Calculated properties

Crystal  System  Theory  Remark  Result
a free-standing (111) film of 8 cation layers cut from polar orthorhombic (Pca21) HfO2  polar axis c, with 4 H2O taken up on each face per 45 Å² cell  r²SCAN+rVV10  not checked against measurements  interlayer relaxation between cation layers 7 and 8 relative to the bulk (numbered from the positive polar surface) 0.5 %
a free-standing (101) film of 10 cation layers cut from polar orthorhombic (Pca21) ZrO2  polar axis c, bare, faces named by its polarization as cut  r²SCAN+rVV10  this method missed its lab check; the film left that phase as it relaxed, and what it became depends on the search  interlayer relaxation between cation layers 7 and 8 relative to the bulk (numbered from the positive polar surface) -16.7 %; interlayer relaxation between cation layers 8 and 9 relative to the bulk (numbered from the positive polar surface) 20.6 %; interlayer relaxation between cation layers 9 and 10 relative to the bulk (numbered from the positive polar surface) -27.1 %
a free-standing (101) film of 8 cation layers cut from polar orthorhombic (Pca21) Hf0.5Zr0.5O2  polar axis c, Hf and Zr in alternate planes, with 1 × (O replaced by 2 F) on each face per 37 Å² cell  r²SCAN+rVV10  not checked against measurements; it may have no barrier to the lower form; only metastable  interlayer relaxation between cation layers 7 and 8 relative to the bulk (numbered from the positive polar surface) -8.2 %